When B2 In1 Nb2 (Cmmm) is calculated with r2SCAN+SOC, the formation energy is -0.46 eV/atom. We ran HSE06+BSE on Al1 B2 N3 (P3m1) and found that its refractive index at 589 nm with excitons is 2.260. We ran OFR2 on Ag2 Pd3 Sn2 (R3m) and found that its calculated band gap is 0.00 eV. When ZrInZn2 (P4/mmm) is calculated with r2SCAN, the resistivity from phonons at 300 K (in the basal plane) is 15.28 μΩ cm, the resistivity from phonons at 300 K (along c) is 13.86 μΩ cm, the electron-phonon coupling constant λ is 0.255 and the electrons' mean free path at 300 K is 12.97 nm. We ran PET-MAD-S 1.6+D3(BJ) (machine-learned potential) on At1 Bi1 S1 (P2<sub>1</sub>/m) (ε_[100] = +3%, uniaxial) (remark: without LO-TO splitting) and found that its highest zone-center phonon is 249 cm-1. We ran r2SCAN on Mo<sub>2</sub>AlC MAX phase and found that its formation energy is -0.21 eV/atom. We ran HISS on WP4 (C2/m) and found that its density of states within about 0.2 eV of the Fermi level is 0.204 states/eV per atom. We ran r2SCAN on In2PbBr2I2 (C2/m) (remark: without LO-TO splitting) and found that its highest zone-center phonon is 116 cm-1.